Compound & Symmetry & Functional & Result \\
\hline
Zn2TiON2 & No. 36 & r²SCAN & average Bader volume of Zn 11.0 Å^3; average Bader volume of Ti 8.5 Å^3; average Bader volume of O 13.7 Å^3; average Bader volume of N 14.2 Å^3 \\
C9H12INO3 & P21 & r2SCAN+rVV10 & average Bader volume of C 9.8 Å^3; average Bader volume of H 4.8 Å^3; average Bader volume of O 17.5 Å^3; average Bader volume of N 12.8 Å^3; average Bader volume of I 45.5 Å^3 \\
Bi4GeSe7 & P-3m1 & r2SCAN+rVV10 & average Bader volume of Bi 24.1 Å^3; average Bader volume of Ge 18.5 Å^3; average Bader volume of Se 31.4 Å^3 \\
Ti6NiGa2 intermetallic & No. 189 & r²SCAN & average Bader volume of Ti 12.9 Å^3; average Bader volume of Ni 20.6 Å^3; average Bader volume of Ga 22.9 Å^3 \\
actinium silver oxide Ac4AgO7 & No. 12 & r²SCAN & average Bader volume of Ag 18.0 Å^3; average Bader volume of Ac 21.7 Å^3; average Bader volume of O 14.7 Å^3 \\
FeRhPd2 intermetallic & No. 99 & r²SCAN & average Bader volume of Fe 10.1 Å^3; average Bader volume of Rh 15.5 Å^3; average Bader volume of Pd 15.7 Å^3 \\
Na2LiMnF6 & P21/c & r2SCAN+U & average Bader volume of Na 8.1 Å^3; average Bader volume of Li 3.0 Å^3; average Bader volume of Mn 7.4 Å^3; average Bader volume of F 14.1 Å^3 \\
6H-zinc selenide & - & r²SCAN & average Bader volume of Zn 14.6 Å^3; average Bader volume of Se 30.8 Å^3 \\
Hf2TiFe2Pd2As4 & No. 6 & r²SCAN & average Bader volume of Hf 13.6 Å^3; average Bader volume of Ti 10.7 Å^3; average Bader volume of Fe 12.5 Å^3; average Bader volume of Pd 18.3 Å^3; average Bader volume of As 21.3 Å^3 \\
TiVCo2 intermetallic & No. 123 & r²SCAN & average Bader volume of Ti 9.6 Å^3; average Bader volume of V 10.6 Å^3; average Bader volume of Co 15.3 Å^3 \\
Mn3Fe3(PO4)4 & No. 4 & r2SCAN+U & average Bader volume of Mn 11.3 Å^3; average Bader volume of Fe 11.1 Å^3; average Bader volume of P 2.7 Å^3; average Bader volume of O 14.4 Å^3 \\
Sr5Cd2Sb5F & Cmcm & r2SCAN+rVV10 & average Bader volume of Sr 20.2 Å^3; average Bader volume of Cd 24.8 Å^3; average Bader volume of Sb 44.3 Å^3; average Bader volume of F 16.8 Å^3 \\